formula & space group & system & observed & functional & remark & result \\
\hline
HfGeSiO6 & No. 3 & - & - & GGA-PBE & - & density 3.770 g/cm³; mean distance to the nearest neighbour 1.705 Å; lattice constant a 5.360 Å; lattice constant b 6.138 Å; lattice constant c 5.652 Å; β of the conventional cell 117.3 ° \\
SnSSe & No. 164 & - & - & LDA & - & volume 23.0 Å³/atom \\
Cs2TaNbO6 & No. 123 & - & - & HSE & - & calculated band gap 2.47 eV \\
Bi3SbTe6 & Pm & +4.5% biaxial strain in the (001) plane & - & GFN1-xTB (tight binding) & - & volume 30.9 Å³/atom \\
HfZrTi2Ge4Si4 & No. 5 & -2.4% uniaxial strain along [100] & - & CHGNet 0.3.0 (machine-learned potential) & - & volume 16.4 Å³/atom \\
MoFeNi2P2 & No. 38 & - & - & GGA-PBEsol & - & net magnetic moment 0.29 μB/atom \\
GeBi2Ga2Te7 & No. 156 & - & - & LDA & doubtful: the average over energy may be far from the value at the Fermi level itself, and can even change the other way & density of states within about 0.4 eV of the Fermi level 0.356 states/eV per atom \\
Pb3C2Ge & No. 8 & - & - & MACE-MPA-0 (machine-learned potential) & - & lowest optical phonon at the zone centre (negative if imaginary) 29.86 cm⁻¹ \\
In2TeSe & - & sheet, +1% uniaxial strain in its plane, at right angles to a shortest lattice vector & - & HSE & - & calculated smallest direct gap 1.879 eV \\
Sc4AlN5 & No. 139 & at 10 GPa & - & CHGNet 0.3.0 (machine-learned potential) & - & lowest optical phonon at the zone centre (negative if imaginary) -135.0 cm⁻¹ \\
AuFeTe2 & No. 8 & +1.5% uniaxial strain along [100] & - & GGA-PBEsol & - & volume 27.0 Å³/atom \\
delafossite AuAlO2 & No. 166 & - & - & SevenNet-0 (machine-learned potential) & - & volume 11.5 Å³/atom \\
MgZn6O7 & No. 160 & - & - & GGA-PBEsol & - & calculated band gap 0.78 eV \\
rutile tin(IV) oxide & No. 136 & - & electron mass 0.3 m_e (density-of-states) & rSCAN & - & mean electron effective mass 0.19 m_e \\
Al3AsSb2 & No. 8 & - & - & r²SCAN & - & mean electron effective mass 0.14 m_e \\
In2Ga2AlAs5 & No. 160 & - & - & PET-MAD-S 1.6 (machine-learned potential) & - & formation energy -0.43 eV/atom \\